DFT-PBEsol predicts that Na5LiTePo2 (Imm2) has a G_VRH of 9.94 GPa, a modulus of elasticity (Hill average) of 25.42 GPa, a highest Γ-point phonon frequency of the simulation cell of 233.9 1/cm, an alloy formation enthalpy from the Immm parent compounds Na6TePo2 and Li6TePo2 of 18.32 meV per atom, a VRH Poisson's ratio of 0.278 and an isotropic aggregate V_P of 2.890 km/s.

DFT-PBEsol predicts that LiNaAl2S4 (I-4, #82) has a G_VRH of 15.11 GPa, a modulus of elasticity (Hill average) of 40.37 GPa, a C11 of 74.28 GPa, a C12 of 29.00 GPa and a C13 of 37.15 GPa.

PET-OMAD-S (machine-learned potential) gives Sc6Al2CN (Fm-3m, #225) a G_VRH of 83.66 GPa, a modulus of elasticity (Hill average) of 197.0 GPa, a C11 of 217.1 GPa, a C12 of 44.02 GPa, a C44 of 81.80 GPa and a VRH Poisson's ratio of 0.177.

MACE-MPA-0 (machine-learned potential) gives LuScSi2O7 (C2, #5) a G_VRH of 69.95 GPa, a modulus of elasticity (Hill average) of 182.1 GPa, a VRH Poisson's ratio of 0.301, an isotropic aggregate V_P of 7.176 km/s, a transverse acoustic velocity v_T in polycrystalline form of 3.826 km/s and a θ_D^el of 551.9 K.

PET-MAD-S 1.6 (machine-learned potential) predicts that K4GaBr5 (I4, #79) has a G_VRH of 7.83 GPa, a modulus of elasticity (Hill average) of 19.90 GPa, a C11 of 31.32 GPa, a C12 of 7.49 GPa, a C13 of 4.49 GPa and a C33 of 34.70 GPa.

DFT-PBEsol predicts that SrCd2O3 (Immm, #71) has a G_VRH of 38.04 GPa, a modulus of elasticity (Hill average) of 101.8 GPa, a VRH Poisson's ratio of 0.337, an isotropic aggregate V_P of 4.806 km/s, a transverse acoustic velocity v_T in polycrystalline form of 2.381 km/s and a θ_D^el of 323.6 K.

MACE-MPA-0 (machine-learned potential) gives Y2PSb (P4/mmm, #123) a G_VRH of 47.79 GPa, a modulus of elasticity (Hill average) of 116.7 GPa, a C11 of 127.5 GPa, a C12 of 57.00 GPa, a C13 of 21.56 GPa and a C33 of 170.7 GPa.

PET-OMat-S (machine-learned potential) predicts that AgCuHgSiTe4 (I-4) has a G_VRH of 16.46 GPa, a modulus of elasticity (Hill average) of 43.72 GPa, a C11 of 56.91 GPa, a C12 of 35.34 GPa, a C13 of 35.98 GPa and a C33 of 53.07 GPa.

MACE-MPA-0 (machine-learned potential) predicts that In6P3SbAs2 (Cm, #8) has a G_VRH of 22.91 GPa, a modulus of elasticity (Hill average) of 60.40 GPa, a VRH Poisson's ratio of 0.318, a H_V (empirical estimate) of 3.459 GPa, an isotropic aggregate V_P of 4.136 km/s and a transverse acoustic velocity v_T in polycrystalline form of 2.135 km/s.

MACE-MPA-0 (machine-learned potential) gives CsRbNa2Ti2O6 (Amm2, #38) a G_VRH of 15.88 GPa, a modulus of elasticity (Hill average) of 43.11 GPa, a highest Γ-point phonon frequency of the simulation cell of 766.8 1/cm, a VRH Poisson's ratio of 0.357, an isotropic aggregate V_P of 4.267 km/s and a transverse acoustic velocity v_T in polycrystalline form of 2.010 km/s.

PET-MAD-S 1.6 (machine-learned potential) gives SrSnTe2 (R-3m, #166) a G_VRH of 22.82 GPa, a modulus of elasticity (Hill average) of 56.85 GPa, a C11 of 64.66 GPa, a C12 of 17.57 GPa, a C13 of 28.15 GPa and a C33 of 58.58 GPa.

PET-OMAD-S (machine-learned potential) gives NbPtCu (P-6m2, #187) a G_VRH of 71.34 GPa, a modulus of elasticity (Hill average) of 192.1 GPa, a C11 of 345.9 GPa, a C12 of 196.7 GPa, a C13 of 98.91 GPa and a C33 of 395.6 GPa.

SevenNet-0 (machine-learned potential) gives Zr2CrMnFe2 (C2/m) a G_VRH of 32.30 GPa, a modulus of elasticity (Hill average) of 89.66 GPa, a highest Γ-point phonon frequency of the simulation cell of 274.4 1/cm, an alloy formation enthalpy from the R-3m parent compounds Zr2CrMn3 and Zr2CrFe3 of 6.433 meV per atom, a VRH Poisson's ratio of 0.388 and an isotropic aggregate V_P of 4.819 km/s.

MACE-MPA-0 (machine-learned potential) predicts that HfTaW2Si2 (Fmm2, #42) has a G_VRH of 107.3 GPa, a modulus of elasticity (Hill average) of 280.8 GPa, a VRH Poisson's ratio of 0.309, an isotropic aggregate V_P of 5.281 km/s, a transverse acoustic velocity v_T in polycrystalline form of 2.776 km/s and a θ_D^el of 370.1 K.

PET-OMAD-S (machine-learned potential) gives Ba2Cu2STeSe (Cm, #8) a G_VRH of 20.22 GPa, a modulus of elasticity (Hill average) of 52.87 GPa, a highest Γ-point phonon frequency of the simulation cell of 267.6 1/cm, an alloy formation enthalpy from the C2/m parent compounds Ba2Cu2SSe2 and Ba2Cu2STe2 of 4.991 meV per atom, a VRH Poisson's ratio of 0.307 and an isotropic aggregate V_P of 3.468 km/s.

BEEF-vdW gives LiZrRhSn (F-43m) a G_VRH of 63.98 GPa, a modulus of elasticity (Hill average) of 163.3 GPa, a C11 of 177.1 GPa, a C12 of 94.29 GPa and a C44 of 85.63 GPa.